crystal	space group	case	functional	bulk modulus K [GPa]	measured
cubic BaSnO3	-	-	revPBE	116	bulk modulus = 145.87 GPa (cubic, ceramic, 298 K, about 95% dense, derived from measured E and G)
TaNb3P4	Pmm2	-	PET-OMAD-S (machine-learned potential)	183	-
NiAg3	Pm-3m	on the lattice of PtAg3	GGA-PBE	76	-
Pb2ZnTe3	I4/mmm	-	PET-MAD-S 1.6 (machine-learned potential)	33	-